First-principles data

When the reaction Hf(NMe2)4 → C8H23HfN4* + H* (by C-H scission; Hf(NMe2)4 = tetrakis(dimethylamido)hafnium) at a full inhibitor layer of acetylacetone (enol) (bound by Hacac → C5H7O2* + ½ H2; 2.7 per nm²), less one molecule per cell, on clean copper (111) surface (1.48 nm² cell, gas at 10 Pa) is calculated with transition-state theory on optB88-vdW//r²SCAN+rVV10 (remark: not checked against measurements; assumes that the H is carried off; no path to this product was searched; the inhibitors move aside, over an unknown barrier; with estimated vibrations), the log10(r_net / s⁻¹) per site at 150 °C, competing reactions neglected is -3.8, the log10(r_net / s⁻¹) per site at 250 °C, competing reactions neglected is -4.1 and the log10(r_net / s⁻¹) per site at 350 °C, competing reactions neglected is -4.3.
We ran harmonic transition-state theory on optB88-vdW//rev-vdW-DF2 on the reaction AlH3Cl* + TaCl4* → TaHCl4* + AlH2Cl* on Al-terminated Al3Ta(110) (remark: the same calculation in rev-vdW-DF2 missed its lab check on barriers; the program warned about an electronic state; a lower path, on which other bonds change too, may exist) and found that its common logarithm of the rate constant of the forward reaction in s⁻¹ per site, at 200 °C and unit coverages is 3.5, its common logarithm of the rate constant of the forward reaction in s⁻¹ per site, at 300 °C and unit coverages is 5.2 and its common logarithm of the rate constant of the forward reaction in s⁻¹ per site, at 400 °C and unit coverages is 6.4.
When an In atom (bonded to 6 O; 2.83 Å from the defect) at interstitial H (charge +1; as a hydroxyl; nearest metals Ga at 2.3 Å, Zn at 2.6 Å, In at 2.8 Å, In at 2.9 Å and In at 3.0 Å) in a-InGaZnO4 is calculated with HSE06 on r²SCAN geometries (remark: such values missed their lab check, which had only other elements; a learned potential made the glass; includes a lasting rearrangement of the glass), the nuclear quadrupole interaction constant C_Q(¹¹⁵In) is 185 MHz.
When a Mg_{Al} center in AlSb (charge -1, no free-carrier scattering, 1e20 defects/cm³) is calculated with HSE06 (partly with r²SCAN force constants) + T-matrix and Boltzmann transport (remark: the same calculation in r2SCAN missed its lab check on dopants that give free carriers; the defect's scattering is probably a little low), the κ_L at 200 K is 51.8 W/mK, the κ_L at 400 K is 29.2 W/mK and the κ_L at 600 K is 20.0 W/mK.
When gaseous SiH3(CF3) (name: (trifluoromethyl)silane) is calculated with ωB97M-V//ωB97X-D3(BJ) (remark: not checked against measurements), the vertical ionization potential is 12.22 eV.
When the elementary step Si(CH3)(OC(CF3)(CHC(CF3)(O)))* → SiOC(CF3)(CHC(CF3)(O))* + CH3* over Ir(111) is calculated with rev-vdW-DF2 (remark: this method missed its lab check), the activation energy from the adsorbed reactant is 1.27 eV.
We ran r²SCAN+rVV10 on the reaction Mo(CO)6 → Mo(CO)5* + CO at a full inhibitor layer of butyltrihydroxysilane (bound by Si(nBu)(OH)3 + OH* → SiC4H11O3* + H2O; 3.6 per nm²), less one molecule per cell, on amorphous Al2O3 surface bearing 7.2 OH groups per nm² (1.11 nm² cell) (remark: one patch of a glass that a learned potential made; the slab has a lower form) and found that its d_TS(Mo–O), reacting atoms is 2.93 Å and its d_TS(Mo–C), reacting atoms is 3.09 Å.
When the gas-phase dissociative electron attachment e⁻ + Si(NEt2)(OMe)3 → Si(OMe)3⁻ + NEt2 is calculated with r²SCAN-D4//ωB97X-D3(BJ) (remark: not checked against measurements), the 0 K thermochemical limit for the reaction is 2.73 eV.
We ran ωB97M-V//ωB97X-D3(BJ) on gaseous InMe(OiPr) (name: isopropoxo(methyl)indium) and found that its change in cation energy upon geometry optimization from the neutral structure is -1.03 eV and its ΔE_relax (anion, neutral geometry → anion geometry) is -0.41 eV.
We ran harmonic transition-state theory on rev-vdW-DF2 on the reaction Al(CH3CH(CH2)CH3)3Cl* → Al(CH3CH(CH2)CH3)2Cl* + CH3CH(CH2)CH3* on Al-terminated Al3Ti(110) (remark: this method missed its lab check on barriers; no saddle, as the path falls straight to the products) and found that its log10(k_1/s⁻¹), forward step, T = 200 °C is 9.3, its log10(k_1/s⁻¹), forward step, T = 300 °C is 9.9, its log10(k_1/s⁻¹), forward step, T = 400 °C is 10.4 and its log10 of the site-normalized backward rate constant in s⁻¹ at unit coverages, 300 °C is 6.6.
When the Cu(111)/Rh(111) interface between fcc Cu and fcc Rh (listed from the bottom up, matched at 16:13 surface cells, strained by up to 2.2%, each crystal's close-packed rows turned from the last one's by 14°) is calculated with r²SCAN (remark: this method missed its lab check; an idealized interface; it has moments that may be an artifact), the Cu/Rh work of adhesion, Cu lower and Rh upper is 3.35 J m-2.
We ran CCSD(T)//ωB97X-D3(BJ) on the gas-phase dissociation SiMe2Br2 → SiMeBr2 + CH3 (remark: not checked against measurements) and found that its BDE at 0 K is 3.90 eV.
We ran r²SCAN+rVV10 on single Ir atom on S-deficient freestanding monolayer 1T-PtS2, with a closest pair of S atoms removed from the top and bottom surfaces (remark: this method missed its lab check; the empty opening is metastable) and found that its saddle-point energy for permeation relative to the free atom is -4.03 eV, its energy of the penetration transition state referenced to bulk Ir is 3.56 eV and its energy relative to an adatom on the pristine sheet at the transition state for passing through is -0.47 eV.
When interstitial Zn in ferroelectric LiNbO3 in R3c is calculated with HSE06 (remark: the guest may have taken a host atom's site), the minimum Zn–O interatomic distance in charge state +2 is 2.00 Å and the minimum Zn–O interatomic distance in charge state +1 is 2.00 Å.
When perovskite SrTiO3 with 3 Ba for Sr in 4 formula units (lowest arrangement found, (001) film clamped to the lattice of LaNiO3, space group P4mm, pseudocubic axes a ≤ b, single domain at 0 K and fixed strain) is calculated with PBEsol (remark: the same calculation in r2SCAN+rVV10 missed its lab check; for one orientation of the dopants; the cell is polar, so this may be a frozen ferroelectric's response; omits the quantum motion that keeps real SrTiO3 non-polar), the secant permittivity along the film normal between ±1 MV/cm is 18.3, the out-of-plane induced polarization at 1 MV/cm (stiffer sense) is 1.51 μC cm⁻² and the energy stored per unit volume at a through-thickness field of 1 MV/cm of the stiffer polarity is 0.74 J/cm³.
We ran HSE06 ΔSCF on r²SCAN+rVV10 geometries on a C atom (bonded to O and 2 C) of intact adsorbed hexafluoroacetylacetone (enol) on clean monoclinic ZrO2(-111) surface (coverage 0.75 per nm²) (remark: its lab check passed, but had no case like this; at best metastable, as a reacted form is lower) and found that its binding energy E_b of the carbon 1s level with respect to the vacuum level of the surface without adsorbates (calibrated to one measured line) is 292.06 eV.
We ran r²SCAN on HSE06 geometries on a Cu_{Ti} center in rutile TiO2 in P4_2/mnm, No. 136 (charge +2, spin 5/2, about C1 symmetry, nucleus: Cu with 6 O at 1.95 to 1.97 Å, part of the defect and with the most spin) (remark: a lower, rearranged state exists) and found that its atomic spin population (Voronoi partitioning) is 1.032 electrons.
When a Mn_{Co} center in face-centered cubic Co is calculated with PBEsol, the solute local moment is 2.5 μ_B and the ΔM_tot (defective minus pristine cell) is 1.1 μ_B.
We ran r²SCAN on a threefold-coordinated C atom (Si_3≡C•) near the interface of SiO2 on polar 4H-SiC faces (0.8 Å into the 4H-SiC from interface 2, the C face, (000-1), of 4H-SiC against SiO2, total charge -1, reaction: C-H + H in a bond of the channel → bare C + H2) (remark: one path at one site in one model; only H's modes are counted; the same calculation in HSE06 missed its lab check) and found that its ZPE correction to E_a,fwd with ordinary hydrogen (protium) is -0.215 eV, its zero-point energy correction to the forward activation energy, with deuterium is -0.152 eV, its ZPE correction to the reverse activation energy (H) is -0.103 eV, its ZPE correction to the reverse activation energy (D) is -0.073 eV, its reaction-energy shift from zero-point motion for ¹H is -0.112 eV and its reaction ZPE change, products minus reactants, with D is -0.080 eV.
We ran HSE06 on interstitial C in monoclinic HfO2 in P21/c (net spin 1 μB at charge -3 and 0 μB at charge -4, in a metastable form at charge -3) (remark: one charge is never the lowest (negative U); the same atoms are lower as another defect) and found that its mass-weighted displacement ΔQ between charge states -3 and -4 is 4.09 amu^½ Å and its maximum ionic displacement between the -3 and -4 charge states is 0.27 Å.
We ran PBEsol ΔSCF on r²SCAN+rVV10 geometries on a surface Ge atom (bonded to H, 2 Ge and Si, and to Mo of the adsorbate; 1.7 Å below the adsorbate-free surface's top heavy atom) beside reacted MoO2Cl2 (split into Cl2MoO (on Ge and H) and O (on Ge and Si)) on Si0.5Ge0.5(100) with OH and H coadsorbed at the Si and Ge sites, respectively, of every dimer, on alternate sides of the row (coverage 0.82 per nm²) (remark: its lab check passed, but had no case like this; one random arrangement of the alloy; a 3p hole stands in for the 3d one; other products may be lower) and found that its binding energy E_b of the germanium 3d5/2 level with respect to the vacuum level of the surface without adsorbates (calibrated to one measured line) is 33.49 eV and its ΔBE(Ge 3d5/2) vs. the substrate peak is 0.12 eV.
When a surface Ti atom (bonded to 5 N, and to F of the adsorbate; 0.1 Å below the adsorbate-free surface's top heavy atom; one of 4 alike) beside intact adsorbed HfF4 on TiN(100) (clean surface) (coverage 0.86 per nm²) is calculated with PBEsol ΔSCF on r²SCAN+rVV10 geometries (remark: its lab check passed, but had no case like this; its calibration, in a metal, may not carry over), the Ti 2p3/2 core-level binding energy relative to E_F (calibrated against one experimental peak) is 454.81 eV.
We ran r²SCAN + harmonic transition-state theory on a normal Si-Si bond near the interface between nitrided SiO2 and Si(001) (1.2 Å into the Si from interface 1, total charge 0, reaction: Si-Si + HCl → Si-Cl + H-Si) (remark: one path at one site in one model; a route with other bond changes is lower; more than one step, with one saddle converged; only H's modes are counted, with one too many at the saddle; no tunnelling; not checked against measurements) and found that its k_f,H/k_f,D at 125 °C is 1.6, its k_f,H/k_f,D at 400 °C is 1.3, its k_r,H/k_r,D at 125 °C is 1.3 and its k_r,H/k_r,D at 400 °C is 1.1.
When gaseous SnCpCl3 (name: trichloro(cyclopentadienyl)tin) is calculated with PBE0-D3(BJ)//ωB97X-D3(BJ) (remark: not checked against measurements), the vertical ionization potential is 8.88 eV, the adiabatic IP is 8.42 eV, the vertical first electron affinity is 0.88 eV, the adiabatic electron affinity EA_ad is 2.11 eV and the vertical detachment energy (VDE) of the anion is 3.35 eV.
When a Ga atom (bonded to 4 O; 2.93 Å from the defect) at an O vacancy (charge 0; the missing O was bonded to 1 In, 1 Ga and 2 Zn; nearest metals Zn at 1.6 Å, Zn at 1.7 Å, In at 2.1 Å, Ga at 2.9 Å and Ga at 3.7 Å) in amorphous 1:1:2 indium-gallium-zinc oxide is calculated with r²SCAN (remark: such values missed their lab check; a learned potential made the glass; includes a lasting rearrangement of the glass), the quadrupole interaction constant C_Q of the ⁷¹Ga nucleus is 32.0 MHz and the quadrupolar asymmetry parameter η_Q is 0.27.
We ran r²SCAN on the H_{i}–Ag_{Si} center in Si (net spin 2 μB at charge 0 and 1 μB at charge -1) (remark: the spin is unsure) and found that its mass-weighted displacement ΔQ between charge states 0 and -1 is 2.12 amu^½ Å and its maximum ionic displacement between the 0 and -1 charge states is 0.14 Å.
When an added K atom in a-Al3O3N (charge +1, mean over cells) is calculated with HSE06 on r²SCAN geometries (remark: not checked against measurements; a learned potential made the glass; a lower path may be missing), the barrier for 10 Å migration out of its deepest site is 3.68 eV.
When Mn-doped polar orthorhombic ZrO2 (Pca2₁) with Mn on 9.38% of cation sites and charge-compensating vacancies on 4.69% of O sites (stress-free, one quasi-random Zr29Mn3O61 cell, single domain, axis 1 the long one and 3 along the polarization as counted from fluorite) is calculated with r²SCAN (remark: not checked against measurements; a more distorted form of the stress-free polar phase is lower), the elastic constant C44 is 62 GPa, the elastic constant C55 is 64 GPa and the elastic constant C66 is 80 GPa.
We ran PBE0-D3(BJ)/SMD//B3LYP-D4 on the aqueous cleavage of the Si-O bond of Si(CH3)2(CH2OC(O)(C(CH3)(=CH2)))-OCH3 by OH⁻ (3 further explicit waters, etchant at 1 mol/L, associative path) (remark: this method missed its lab check) and found that its Gibbs free energy of association of the separated reactants into the reactant complex at 25 °C is 28.6 kJ/mol, its ΔG of TS1 for Si-O bond formation at 25 °C with respect to the separate reactants is 60.7 kJ/mol, its relative Gibbs energy of the intermediate adduct (25 °C, separated reactants taken as zero) is 52.5 kJ/mol, its Gibbs energy at 25 °C of the second transition state, where the silicon–oxygen bond breaks, referenced to infinitely separated reactants is 54.0 kJ/mol and its relative Gibbs energy of the post-reaction complex (25 °C, separated reactants as zero) is -2.7 kJ/mol.
When the P vacancy in InP (charge +3, no free-carrier scattering) is calculated with HSE06 (partly with r²SCAN force constants) + T-matrix and Boltzmann transport (remark: the same calculation in r2SCAN missed its lab check on dopants that give free carriers; the defect's scattering is probably a little low; a lower structure may have been missed; this charge state may not be the stable one), the κ_lat(300 K) at a defect concentration of 1×10¹⁷ cm⁻³ is 70.2 W/mK, the lattice thermal conductivity at 300 K for a defect concentration of 1 × 10¹⁸ cm⁻³ is 60.9 W/mK, the κ_lat(300 K) at a defect concentration of 1×10¹⁹ cm⁻³ is 37.6 W/mK, the κ_ph (T = 300 K, N_def = 1 × 10²⁰ cm⁻³) is 17.2 W/mK and the κ_L at 300 K with 1 × 10²¹ defects/cm³ is 6.03 W/mK.
We ran HSE06 on r²SCAN geometries on an O atom (bonded to 2 In and 1 Ga; 2.42 Å from the defect) at interstitial H (charge +1; as a hydroxyl; nearest metals In at 2.5 Å, In at 2.7 Å, Ga at 3.0 Å, In at 3.2 Å and In at 3.3 Å) in amorphous 1:4:1 indium-gallium-zinc oxide (remark: such values missed their lab check; a learned potential made the glass) and found that its C_Q (e²qQ/h) of ¹⁷O is 5.40 MHz.
When a H_{O} center in A-La2O3 (on the 1a site with 6 La + 6 O neighbours at a mean 2.94 Å) is calculated with r²SCAN, the Bader charge on H for defect charge state q = +1 is -0.70 e.